Simulation summary

At the DFT (r2SCAN) level, NNb (I4₁md) (ε_biax = -2.25% in the (001) plane) shows a calculated band-gap energy of 0.23 eV. When unstrained NNb (δ, cubic, Fm-3m) is measured, the band gap is 0 eV (a metal, no gap).
At the DFT (PBEsol) level, sinoite (N₂OSi₂) (ε_biax = -1.2% in the (001) plane) shows a largest Si–ligand distance in the first coordination shell of 1.727 Å and a lattice strain Δd/d0 of the (001) planes of 0.235 %.
According to DFT (r2SCAN), O₂Tc (I4₁/amd) has a N(E) within ~0.2 eV of EF of 0.755 states/eV per atom.
According to HSE06@PBE, Al₂GaInN₄ (Cm) has a calculated lowest direct bandgap of 2.917 eV.
According to MS2, orthorhombic Cu₂GeSe₃ (ε_biax = +1% in the (001) plane) has a calculated band-gap energy of 0.00 eV. As measured, unstrained Cu2GeSe3 (Imm2) has a band gap of 0.78 eV (direct).
According to SevenNet-0 (machine-learned potential), α-IrNa₂O₃ (+2.4% [010] uniaxial strain) has a cell volume per atom of 11.9 Å³/atom.
At the DFT (PBE) level, WMo3S8 (P-6m2) (+1% biaxial strain in the (0001) plane) shows a directionally averaged hole effective mass (harmonic mean) of 0.652 m_0.
At the DFT (PBE) level, InGa2AlSe6 (Cm) shows a conduction-band effective mass of 0.16 m_0.
According to DFT (r2SCAN), a 2D slab of OPb has an a-axis length of 4.721 Å, a length of lattice vector b of 5.653 Å, an average distance from each atom to its closest neighbor of 2.223 Å and a height difference Δz between the highest and lowest atoms of 2.717 Å.
According to DFT (PBEsol), MnNiF4 (Cmmm) (+2% biaxial strain in the (001) plane) has an a-axis length of 6.806 Å, a length of lattice vector b of 6.857 Å, a cell parameter along the c axis of 3.088 Å, a mass per unit volume of 4.369 g/cc, an average distance from each atom to its closest neighbor of 2.039 Å and a shortest Ni nearest-neighbour distance of 2.029 Å.
According to revTPSS, Mo₂W₃ (Fmmm) (ε_biax = -1% in the (001) plane) has a calculated band-gap energy of 0.00 eV.
According to DFT (PBEsol), Cd₃SSe₂ (P3̄m1) has a cell volume per atom of 21.3 Å³/atom.